[r2SCAN meta-GGA] orthorhombic MgB4 (magnesium tetraboride) (Pnma), boron-site phosphorus (6-fold site), 1 in 32: computed energy of the lowest unoccupied state relative to the highest occupied state = 0.000 eV
[HSE06 hybrid DFT] In2Ga4PAs5 (P3m1), neutral As-on-Ga antisite (site 3 of 4), 36-atom cell: computed energy of the lowest unoccupied state relative to the highest occupied state = 0.325 eV, net magnetic moment of the simulation cell (spin only) = 0.000 μ_B, maximum local spin moment = 0.000 μ_B
[PBEsol+U] alpha-cristobalite GeO2 (P41212), Ni substituting for Ge, 1 in 8: computed energy of the lowest unoccupied state relative to the highest occupied state = 0.641 eV
[optB86b-vdW+U] Na2CuAs (Cmcm), neutral Cu vacancy, 32-atom cell: computed energy of the lowest unoccupied state relative to the highest occupied state = 0.000 eV
[HSE06 hybrid DFT] trigonal Ga4B2As3Sb3 (P3m1), gallium-site tin (site 2 of 4), 25% Sn: computed energy of the lowest unoccupied state relative to the highest occupied state = 0.000 eV
[SCAN] monoclinic ordered Ge0.4Si0.6 (Cm), neutral germanium vacancy (site 4 of 4), 30-atom cell: computed energy of the lowest unoccupied state relative to the highest occupied state = 0.000 eV
[DD-r²SCANH] trigonal ZrRuI6 (P31m), zirconium-site scandium, 1 in 6: computed energy of the lowest unoccupied state relative to the highest occupied state = 1.376 eV, net magnetic moment of the simulation cell (spin only) = 1 μ_B, maximum local spin moment = 0.930 μ_B
[HSE06 hybrid DFT] CoCl3, neutral Cl vacancy in a sheet, 32-atom cell: computed energy of the lowest unoccupied state relative to the highest occupied state = 0.685 eV, net magnetic moment of the simulation cell (spin only) = 3 μ_B, maximum local spin moment = 1.314 μ_B
[vdW-DF-cx] Fr2NaTlCl6 (Fm-3m), neutral Na-on-Tl antisite, 40-atom cell (remark: doubtful: the cell's symmetry or starting geometry may have kept it from a lower structure): computed energy of the lowest unoccupied state relative to the highest occupied state = 0.000 eV
[PBEsol+D3] cubic HgTe (mercury(II) telluride) (F-43m), mercury-site antimony, 12.5% Sb: computed energy of the lowest unoccupied state relative to the highest occupied state = 0.000 eV
[HSE06 hybrid DFT] rhombohedral lanthanum gallium oxide (R-3c), oxygen-site hydrogen, 1 in 18: computed energy of the lowest unoccupied state relative to the highest occupied state = 0.000 eV
[HSE06 hybrid DFT] monoclinic Ge2Sb4Se3Te5 (Cm), selenium-site iodine (next to 3 Sb), 1 in 9: computed energy of the lowest unoccupied state relative to the highest occupied state = 0.000 eV
[GGA-PBEsol] SrAu4Sn (F-43m), Ni substituting for Au, 1 in 16: computed energy of the lowest unoccupied state relative to the highest occupied state = 0.000 eV
[HSE06 hybrid DFT] InGa2N2As (P3m1), neutral N vacancy (next to 4 Ga), 48-atom cell: computed energy of the lowest unoccupied state relative to the highest occupied state = 0.000 eV
[HSE06 hybrid DFT] willemite-type zinc orthogermanate, germanium-site bismuth, 1 in 6: computed energy of the lowest unoccupied state relative to the highest occupied state = 1.303 eV, net magnetic moment of the simulation cell (spin only) = 1 μ_B, maximum local spin moment = 0.311 μ_B
[r2SCAN meta-GGA] CuAu-ordered copper indium disulfide (P-4m2), indium-site antimony, 25% Sb: computed energy of the lowest unoccupied state relative to the highest occupied state = 0.097 eV